Simulation summary

Task: estimate the r2SCAN meta-GGA result for RaLi₂P₂ (space group I4/mmm).
Answer: principal EFG component Vzz at the Li site 0.02 ×10²¹ V/m², (Vxx − Vyy)/Vzz at the Li site 0.00, magnitude of CQ(Li) 0.020 MHz, highest zero-field quadrupole resonance frequency of the Li nuclei 0.010 MHz, principal EFG component Vzz at the Ra site 18.4 ×10²¹ V/m² and (Vxx − Vyy)/Vzz at the Ra site 0.00

Q: What does r2SCAN+rVV10 give for BiAgBa₂ (space group Fm3̄m)?
A: The Ba 5p electron count per atom (filled states) is 6.0, the occupied Ba 5p band center relative to the valence band maximum is -14.22 eV, the Ag 4d electron count per atom (filled states) is 9.9, the occupied Ag 4d band center relative to the valence band maximum is -4.53 eV, the Bi 6s electron count per atom (filled states) is 1.8 and the occupied Bi 6s band center relative to the valence band maximum is -10.20 eV.

Task: estimate the r2SCAN meta-GGA result for Al₄Cu₄Sr (space group I4/m).
Answer: plasma frequency 3.01 eV, rms band velocity at the Fermi level 5.76 ×10⁵ m/s, product of electrical resistivity ρ and carrier mean free path λ 34.7 ×10⁻¹⁶ Ω m², smallest intraband plasma frequency 2.58 eV, maximum plasma frequency 3.72 eV and resistivity scaling figure of merit ρλ for the best axis 24.4 ×10⁻¹⁶ Ω m²

Q: What does r2SCAN meta-GGA give for PdCo₂Ta (space group P4/mmm)?
A: The density of states at the Fermi level with spin-orbit coupling is 0.25 per eV per atom.

Q: What does r2SCAN meta-GGA give for Rb₂SnF₆ (rubidium hexafluorostannate) (space group P3̄m1)?
A: The energy spacing of the two uppermost valence bands is 0.00 eV.

Q: What does r2SCAN meta-GGA give for CuNi₂FeN (space group P4/mmm)?
A: The unscreened intraband plasma energy is 2.25 eV, the lowest of the three principal unscreened plasma energies is 1.79 eV, the energy of the lowest plasmon mode is 12.17 eV, the localized surface plasmon resonance quality factor −ε1/ε2 at 633 nm is 0.11, the fraction of incident sunlight absorbed by an opaque specimen is 47 % and the visible light transmittance of a 10 nm film is 34 %.

Task: estimate the r2SCAN meta-GGA result for Co₃PaP (space group I4mm).
Answer: Pa 6d electron count per atom (filled states) 3.4, protactinium 6d band centre (filled states only, Fermi level at zero) -3.23 eV, Pa 5f electron count per atom (filled states) 1.7, protactinium 5f band centre (filled states only, Fermi level at zero) -1.48 eV, Co 3d electron count per atom (filled states) 7.9 and cobalt 3d band centre (filled states only, Fermi level at zero) -1.96 eV

Q: What does r2SCAN+rVV10 give for C5H9Br4FeN2 (space group P21)?
A: The splitting between the top valence band and the next same-spin band is 0.00 eV.

Q: What does HSE06 hybrid DFT give for Sm₂LiRbS₄ (space group Cmcm) (remark: 4f levels left out)?
A: The calculated VBM–CBM gap is 2.7 eV.

Task: estimate the r2SCAN meta-GGA result for MgBeS2 (space group Cm).
Answer: incompressibility 75 GPa

Q: What does r2SCAN meta-GGA give for PdZrHf (space group I4mm)?
A: The Hf 5d electron count per atom (filled states) is 3.0, the hafnium 5d band centre (filled states only, Fermi level at zero) is -1.88 eV, the Zr 4d electron count per atom (filled states) is 3.1, the zirconium 4d band centre (filled states only, Fermi level at zero) is -1.67 eV, the Pd 4d electron count per atom (filled states) is 9.2 and the palladium 4d band centre (filled states only, Fermi level at zero) is -3.87 eV.

Q: What does r2SCAN meta-GGA give for MnTl₂Br₅ (space group P4/mmm)?
A: The mean Mn spin magnetic moment including the spin polarization it induces is 3.99 μ_B.

Task: estimate the HSE06 hybrid DFT result for C₆H₁₄O (space group C2/m).
Answer: calculated VBM–CBM gap 6.8 eV

Task: estimate the r2SCAN meta-GGA result for GaIrHf (space group Pnma).
Answer: unscreened intraband plasma energy 4.19 eV, lowest of the three principal unscreened plasma energies 3.29 eV, energy of the lowest plasmon mode 19.39 eV, fraction of incident sunlight absorbed by an opaque specimen 44 %, visible light transmittance of a 10 nm film 28 % and spectral extent of optical hyperbolicity 0.00 eV

Q: What does r2SCAN meta-GGA give for K₂Mo₂O₇ (potassium dimolybdate) (space group P1̄)?
A: The elastic constant C44 is 17.2 GPa, the elastic constant C55 is 14.3 GPa, the elastic constant C66 is 18.6 GPa, the elastic constant C14 is -5.8 GPa, the elastic constant C15 is 2.8 GPa and the elastic constant C16 is -2.2 GPa.

Task: estimate the r2SCAN meta-GGA result for Sm8CoGa3 (space group P63mc).
Answer: total magnetic moment without the 4f contribution 0.00 μB per formula unit